Simulation summary

According to DFT-r2SCAN, Cs4Mg3Cl2F8 (space group Cmce) has a shear modulus of 12 GPa and a modulus of elasticity in tension of 32 GPa.

At the DFT-r2SCAN level, NaTaSe2 (space group P63/mmc) shows a K_0 of 72 GPa.

According to DFT-r2SCAN, Ni3SeS2 (space group Imm2) has a theoretical bandgap of 0.0 eV.

At the DFT-r2SCAN level, the Ti2ReC3 (10-10) surface (space group P63/mmc) shows an E_surf of 2.4 J/m2.